Calculated properties

Q: What does HISS+SOC give for NiFr$_2$Cl$_6$(110) in Fm$\bar{3}$m, cubic (slab thickness = 7.3 Å) (remark: doubtful: it includes the strain energy of another functional's geometry)?
A: The specific surface energy is 0.10 J/m2.

Task: estimate the DFT-PBEsol result for Cu$_2$CaSi(11$\bar{2}$0) in R$\bar{3}$m, rhombohedral (slab thickness = 4.1 Å).
Answer: specific surface energy 1.21 J/m2

Q: What does DFT-PBEsol give for Hg$_2$MgTe$_3$(100) in Imm2, orthorhombic (slab thickness = 9.2 Å)?
A: The specific surface energy is 0.22 J/m2.

Q: What does GAM give for NbVO$_4$(001) in C2/m, monoclinic (slab thickness = 12.5 Å) (remark: doubtful: it includes the strain energy of another functional's geometry)?
A: The specific surface energy is 0.41 J/m2.

Task: estimate the DFT-PBEsol result for NiTa$_8$(100) in I4/mmm, tetragonal (slab thickness = 9.5 Å).
Answer: specific surface energy 3.06 J/m2

Task: estimate the DFT (r2SCAN) result for the (001) surface of ScZrGe in P4/nmm (22.5 Å film).
Answer: specific surface energy 0.99 J/m2

Task: estimate the DFT (LDA) result for the (100) surface of Ti3Zn2Ga in Cmmm (4.0 Å film) (remark: doubtful: it includes the strain energy of another functional's geometry).
Answer: specific surface energy 1.99 J/m2

Q: What does TM give for AlNiPdRh(110) in F$\bar{4}$3m, cubic (slab thickness = 4.2 Å) (remark: doubtful: it includes the strain energy of another functional's geometry)?
A: The specific surface energy is 2.22 J/m2.

Task: estimate the DFT (r2SCAN) result for Au$_5$Co(110) in P4/mmm, tetragonal (slab thickness = 8.1 Å).
Answer: specific surface energy 1.17 J/m2

Task: estimate the DFT-PBEsol result for Cr$_6$Ti$_7$(10$\bar{1}$1) in R$\bar{3}$m, rhombohedral (slab thickness = 12.3 Å).
Answer: specific surface energy 2.63 J/m2

Q: What does hybrid DFT (HSE06) give for Rh$_2$CaGeP(100) in I4mm, tetragonal (slab thickness = 10.1 Å) (remark: doubtful: it includes the strain energy of another functional's geometry)?
A: The specific surface energy is 1.36 J/m2.

Q: What does DFT (r2SCAN) give for Ni$_6$Pt$_5$Mn(010) in Cmmm, orthorhombic (slab thickness = 16.8 Å) (remark: doubtful)?
A: The specific surface energy is 2.14 J/m2.

Task: estimate the DFT-PBEsol result for AlGa$_3$P$_2$Sb$_2$(11$\bar{2}$0) in P3m1, trigonal (slab thickness = 8.2 Å).
Answer: specific surface energy 0.46 J/m2

Task: estimate the MACE-MPA-0 (machine-learned potential) result for the (110) surface of TiIr4Al5 in P4/mmm (4.2 Å film).
Answer: specific surface energy 1.95 J/m2

Q: What does DFT-PBEsol give for the (010) surface of MoCoNi2Si5 in Imm2 (5.7 Å film)?
A: The specific surface energy is 1.87 J/m2.

Task: estimate the HISS result for the (010) surface of AgAuS2 in C2/m (5.4 Å film) (remark: doubtful: it includes the strain energy of another functional's geometry).
Answer: specific surface energy 1.26 J/m2

Q: What does r²SCAN+rVV10 give for SnGa$_2$Co$_2$(0001) in P$\bar{3}$m1, trigonal (slab thickness = 14.6 Å)?
A: The specific surface energy is 1.86 J/m2.

Task: estimate the DFT (LDA) result for ZnAg$_2$Ca$_3$(100) in Cmmm, orthorhombic (slab thickness = 12.8 Å) (remark: doubtful: it includes the strain energy of another functional's geometry).
Answer: specific surface energy 0.75 J/m2

Task: estimate the MACE-MPA-0 (machine-learned potential) result for WCrN$_2$(11$\bar{2}$0) in R3m, rhombohedral (slab thickness = 8.5 Å) (remark: not the ground state).
Answer: specific surface energy 1.67 J/m2

Q: What does PET-OMAD-S (machine-learned potential) give for the (110) surface of Ta3W4Mo in P4/mmm (6.8 Å film)?
A: The specific surface energy is 3.18 J/m2.

Task: estimate the PET-OMat-S (machine-learned potential) result for the (10-10) surface of GaAl5 in P-3m1 (9.9 Å film).
Answer: specific surface energy 0.80 J/m2

Task: estimate the optB88-vdW result for W$_2$VCN$_2$(11$\bar{2}$0) in P$\bar{6}$m2, hexagonal (slab thickness = 5.7 Å) (remark: doubtful: it includes the strain energy of another functional's geometry).
Answer: specific surface energy 3.44 J/m2

Q: What does HSEsol+SOC give for BaSI(010) in C2/m, monoclinic (slab thickness = 12.7 Å) (remark: doubtful: it includes the strain energy of another functional's geometry)?
A: The specific surface energy is 0.28 J/m2.

Q: What does hybrid DFT (HSE06) give for Ti$_3$Zr$_2$Ge$_4$(010) in P2$_1$/c, monoclinic (slab thickness = 10.3 Å) (remark: doubtful: it includes the strain energy of another functional's geometry)?
A: The specific surface energy is 2.23 J/m2.

Task: estimate the mBEEF result for the (110) surface of Mg3AuAg2 in P4/mmm (9.3 Å film) (remark: doubtful: it includes the strain energy of another functional's geometry).
Answer: specific surface energy 0.88 J/m2

Task: estimate the DFT-PBEsol result for AlCaSiN$_3$(100) in P2$_1$, monoclinic (slab thickness = 4.9 Å).
Answer: specific surface energy 1.52 J/m2

Task: estimate the PET-OMat-S (machine-learned potential) result for the (001) surface of Co2Ni in I41/amd (15.5 Å film).
Answer: specific surface energy 2.46 J/m2

Q: What does MACE-MPA-0 (machine-learned potential) give for In$_3$PSb$_2$(010) in Cm, monoclinic (slab thickness = 13.4 Å)?
A: The specific surface energy is 0.41 J/m2.

Task: estimate the hybrid DFT (HSE06) result for the (010) surface of Pb4S3Se in Pmmn (9.0 Å film).
Answer: specific surface energy 0.21 J/m2

Q: What does hybrid DFT (HSE06) give for the (010) surface of IrPTe in Pca21 (18.2 Å film)?
A: The specific surface energy is 0.91 J/m2.

Task: estimate the SevenNet-0 (machine-learned potential) result for FeMnTi$_2$(110) in P4/mmm, tetragonal (slab thickness = 4.1 Å).
Answer: specific surface energy 2.06 J/m2

Q: What does DFT (r2SCAN) give for Cd$_3$Mg$_2$S$_4$Te(11$\bar{2}$0) in R3m, rhombohedral (slab thickness = 4.2 Å)?
A: The specific surface energy is 0.37 J/m2.